## SrBiF5 (strontium bismuth fluoride) in C2/c, (110) facet, 8.4 Å thick
WC results
remark: doubtful: it includes the strain energy of another functional's geometry
surface energy per unit area: 0.5 J m-2

## RbSrSb (rubidium strontium antimonide) in P4/nmm, (100) facet, 14.0 Å thick
DFT (r2SCAN) results
surface energy per unit area: 0.4 J m-2

## CoNi2Al4 in R-3m, (0001) surface, 6.5 Å film
DFT (r2SCAN) results
surface energy per unit area: 1.8 J m-2

## RuPtO4 (ruthenium platinum oxide) in P21/c, (010) facet, 6.7 Å thick
TM results
remark: doubtful: it includes the strain energy of another functional's geometry
surface energy per unit area: 1.8 J m-2

## zirconium ditelluride in C2/m, (010) facet, 11.6 Å thick
DFT (r2SCAN) results
surface energy per unit area: 0.8 J m-2

## NaTaN2 (sodium tantalum nitride) in I-42d, (110) facet, 7.5 Å thick
r2SCAN+D3(BJ)-ATM results
surface energy per unit area: 2.1 J m-2

## WCrB (tungsten chromium boride) in Immm, (100) facet, 4.6 Å thick
HISS results
remark: doubtful: it includes the strain energy of another functional's geometry
surface energy per unit area: 4.6 J m-2

## intermetallic PdAu2Sn4 in C2/m, (110) facet, 3.9 Å thick
DFT (PBEsol) results
surface energy per unit area: 0.8 J m-2

## BaSrCdAs2 in Cmc21, (100) surface, 9.0 Å film
PBEsol+D3(BJ) results
remark: doubtful: it includes the strain energy of another functional's geometry
surface energy per unit area: 1.2 J m-2

## Ga2Al3P5 in C2, (100) surface, 4.3 Å film
DFT (r2SCAN) results
surface energy per unit area: 1.2 J m-2

## intermetallic Ti3In3Al2 in P-62m, (10-10) facet, 12.8 Å thick
DFT (PBEsol) results
surface energy per unit area: 1.5 J m-2

## Ni7Cu2 in P-31m, (11-20) surface, 4.3 Å film
hybrid DFT (HSE06) results
remark: doubtful: it includes the strain energy of another functional's geometry
surface energy per unit area: 1.5 J m-2

## intermetallic Hf4MoPd3 in P4/mmm, (110) facet, 9.2 Å thick
hybrid DFT (HSE06) results
remark: doubtful: it includes the strain energy of another functional's geometry
surface energy per unit area: 1.8 J m-2

## KLi2As (potassium lithium arsenide) in R-3m, (11-20) facet, 11.0 Å thick
MS2 results
remark: doubtful: it includes the strain energy of another functional's geometry
surface energy per unit area: 0.7 J m-2

## Cs5HBr4 in I4/mmm, (001) surface, 17.6 Å film
HISS+SOC results
remark: doubtful: it includes the strain energy of another functional's geometry
surface energy per unit area: 0.1 J m-2

## intermetallic TiCoAgAl in P4mm, (110) facet, 16.1 Å thick
SOGGA results
remark: doubtful: it includes the strain energy of another functional's geometry
surface energy per unit area: 1.8 J m-2

## CaMgAuIn in Cmc21, (010) surface, 5.2 Å film
DFT (PBEsol) results
surface energy per unit area: 0.8 J m-2

## Sr2MnO3Cl in P4/nmm, (100) surface, 7.7 Å film
hybrid DFT (HSE06) results
remark: doubtful: it includes the strain energy of another functional's geometry
surface energy per unit area: 0.7 J m-2

## BaH4O2Br2 in C2/c, (001) surface, 7.6 Å film
MACE-MPA-0+D3(BJ) (machine-learned potential) results
surface energy per unit area: 0.3 J m-2

## intermetallic CaZn2Al2 in P4/nmm, (110) facet, 8.3 Å thick
DFT (LDA) results
remark: doubtful: it includes the strain energy of another functional's geometry
surface energy per unit area: 1.2 J m-2

## intermetallic Ag4Al in I4/m, (101) facet, 10.2 Å thick
MACE-MPA-0 (machine-learned potential) results
surface energy per unit area: 0.9 J m-2

## intermetallic Fe5CoNi4 in P4/mmm, (110) facet, 5.2 Å thick
DFT (PBEsol) results
surface energy per unit area: 2.8 J m-2

## aluminum in I4/mmm, (110) facet, 22.0 Å thick
EAM (force field) results
remark: doubtful
surface energy per unit area: 1.0 J m-2
experiment: Al (Fm-3m): mean surface energy 0.98 J/m² (crystal-vapor)

## ordered CdSe0.75Te0.25 in R3m, (11-20) facet, 10.9 Å thick
hybrid DFT (HSE06) results
surface energy per unit area: 0.3 J m-2